compound, system, method, remark, result
gas-phase reaction YH3 + NH3 → YH2(NH2) + H2, -, ωB97M-V//PBE0-D3(BJ), not checked against measurements; the reactants first form a complex; the barrier from the reactants' complex may be much higher, "enthalpy of activation at 298 K (one step, relative to separated reactants) -72.4 kJ mol⁻¹; one-step Gibbs activation energy at 298 K and 1 bar with respect to the free reactants -31 kJ mol⁻¹; one-step Gibbs activation energy at 500 K and 1 bar with respect to the free reactants -2 kJ mol⁻¹; one-step Gibbs activation energy at 700 K and 1 bar with respect to the free reactants 25 kJ mol⁻¹"
the gas-phase oxidative addition WCp2 + SiH4 → WH(SiH3)Cp2, -, PW6B95-D3(BJ)//ωB97X-D3(BJ), the same calculation in ωB97M-V missed its lab check on activation energies; spin-contaminated; strong spin-orbit coupling is left out, activation enthalpy at 298 K relative to the separated reactants on the singlet surface 19.2 kJ mol⁻¹
the gas-phase reaction SiH2Cl2 + H2O → SiHCl2(OH) + H2, -, ωB97M(2)//PBE0-D3(BJ), not checked against measurements; the barrier from the reactants' complex may be much higher, "enthalpy of activation at 298 K (one step, relative to separated reactants) 140.0 kJ mol⁻¹"
gas-phase reaction BH2(SMe) → BH + MeSH, -, ωB97M(2)//PBE0-D3(BJ), not checked against measurements; the saddle lies below the separated products; the program warned about an electronic state, enthalpy of activation at 298 K (one step) 422.2 kJ mol⁻¹
gas-phase reaction MoO2Br2 + Si(OH)(OSiH3)3 → MoO2(OSi(OSiH3)3)Br + HBr, second reactant: a molecular model of a lone silanol; surface modeled: silica, r2SCAN-D4//ωB97X-D3(BJ), not checked against measurements, activation enthalpy at 298 K relative to the separated reactants on the singlet surface 22.7 kJ mol⁻¹
the gas-phase reaction Zn(tBu)2 → ZnH(tBu) + Me2C=CH2, -, ωB97M-V//PBE0-D3(BJ), not checked against measurements, enthalpy of activation at 298 K (one step) 187.9 kJ mol⁻¹; Gibbs free energy of activation at 298 K and 1 bar (one step) 185 kJ mol⁻¹; Gibbs free energy of activation at 500 K and 1 bar (one step) 183 kJ mol⁻¹; Gibbs free energy of activation at 700 K and 1 bar (one step) 181 kJ mol⁻¹
the gas-phase reaction BCl2(NHMe) → BHCl2 + HN=CH2, -, PBE0-D3(BJ), not checked against measurements, "enthalpy of activation at 298 K (one step) 271.0 kJ mol⁻¹; ΔS^‡ for one step at 298 K, 1 bar -8 J/(mol K)"
gas-phase ligand exchange Pt(MeCp)(CH3)3 + AlI3 → Pt(MeCp)(CH3)2I + Al(CH3)I2, -, r2SCAN-D4//ωB97X-D3(BJ), not checked against measurements, activation enthalpy at 298 K relative to the separated reactants on the singlet surface 50.9 kJ mol⁻¹
gas-phase reaction GeCl3(OiPr) → GeHCl3 + Me2CO, -, CCSD(T)//PBE0-D3(BJ), not checked against measurements, enthalpy of activation at 298 K (one step) 258.1 kJ mol⁻¹
gas-phase reaction Bi(OtBu)3 + NH3 → Bi(NH2)(OtBu)2 + tBuOH, -, PBE0-D3(BJ), not checked against measurements; the barrier from the reactants' complex may be much higher, "enthalpy of activation at 298 K (one step, relative to separated reactants) 53.5 kJ mol⁻¹; single-step activation entropy from isolated reactants at T = 298 K, p = 1 bar -169 J/(mol K)"
the gas-phase reaction TaCl5 + H2S → TaCl4(SH) + HCl, -, r2SCAN-D4//PBE0-D3(BJ), not checked against measurements; the saddle lies below the separated products; the barrier from the reactants' complex may be much higher, "enthalpy of activation at 298 K (one step, relative to separated reactants) 15.1 kJ mol⁻¹"
gas-phase reaction Ir(Me-amd)(cod) + NH3 → Ir(NH2)(cod) + HMe-amd, "Me-amd: N,N'-dimethylacetamidinato, cod: 1,5-cyclooctadiene", CCSD(T)//PBE0-D3(BJ), not checked against measurements; the saddle lies below the separated products; the reactants first form a complex; the barrier from the reactants' complex may be much higher, "enthalpy of activation at 298 K (one step, relative to separated reactants) -7.8 kJ mol⁻¹"
gas-phase reaction SiH2(NMe2)2 + NH3 → SiH(NH2)(NMe2)2 + H2, -, r2SCAN-D4//PBE0-D3(BJ), not checked against measurements; the barrier from the reactants' complex may be much higher, "enthalpy of activation at 298 K (one step, relative to separated reactants) 126.6 kJ mol⁻¹"
RhCl3 + HI → RhCl2I + HCl (gas-phase protonolysis), -, CCSD(T)//ωB97X-D3(BJ), the same calculation in ωB97M-V missed its lab check on activation energies; a ground state's spin is unsure, activation enthalpy at 298 K relative to the separated reactants on the singlet surface -51.3 kJ mol⁻¹
the gas-phase protolysis Al(CH3)2Cl + HCl → Al(CH3)Cl2 + CH4, -, ωB97M-V//ωB97X-D3(BJ), this method missed its lab check on activation energies, activation enthalpy at 298 K relative to the separated reactants on the singlet surface 7.1 kJ mol⁻¹
"H + RuCl4 → HCl + RuCl3 (abstraction, gas phase)", -, PW6B95-D3(BJ)//ωB97X-D3(BJ), the same calculation in ωB97M-V missed its lab check on activation energies; a ground state's spin is unsure; a far lower saddle may exist, enthalpy of activation at 298 K relative to the separated reactants on the quartet path -157.9 kJ mol⁻¹